First-principles data

When one NO molecule in hydrogenated amorphous silicon nitride (SiN:H) with 20% H (modelled as Si44N62H26) (at one cell's bottleneck, centred 1.8 Å from the nearest atom of the undisturbed glass, closest contact O to H 2.03 Å) is calculated with r²SCAN on r²SCAN+rVV10 geometries (remark: not checked against measurements; the glass is a bond-switching model; bonds of the glass change; the search can miss sites where the gas takes an electron or reacts; for the intact gas, which may also react with the glass; the gas reacts beyond the saddle), the gas permeation barrier, taken as the maximum insertion energy along the easiest path through the glass with respect to the free gas is 2.15 eV and the migration energy E_m (deepest site to the peak of the lowest-barrier path across the glass) is 1.76 eV. We ran scalar-relativistic Hartree-Fock on the potassium–lutetium neutral-atom pair in isolation (lowest state found, E(AB) − E(A) − E(B)) (remark: not checked against measurements) and found that its interaction energy at a separation of 2.2 Å is 3.653 eV, its interaction energy at a separation of 2.4 Å is 2.150 eV, its interaction energy at a separation of 2.6 Å is 1.242 eV, its interaction energy at a separation of 2.8 Å is 0.672 eV, its interaction energy at a separation of 3 Å is 0.322 eV and its interaction energy at a separation of 3.25 Å is 0.100 eV. We ran PBE0-D3(BJ)//ωB97X-D3(BJ) on the gas-phase ion-pair dissociation e⁻ + GeCl(OH)3 → Ge(OH)3⁺ + Cl⁻ + e⁻ (remark: not checked against measurements) and found that its thermodynamic threshold (T = 0 K) is 8.25 eV. When IrSi(011) (Si termination, axes b < a < c) with a CN adlayer (1.57 nm² surface supercell) is calculated with rev-vdW-DF2, the Φ(θ = 0.6 nm⁻²) is 5.05 eV, the layer-averaged Bader charge of the adsorbates at a surface density of 0.6 nm⁻² is -0.81 e, the Φ(θ = 2.5 nm⁻²) is 5.37 eV, the layer-averaged Bader charge of the adsorbates at a surface density of 2.5 nm⁻² is -0.80 e, the Φ(θ = 5.1 nm⁻²) is 5.59 eV and the layer-averaged Bader charge of the adsorbates at a surface density of 5.1 nm⁻² is -0.78 e.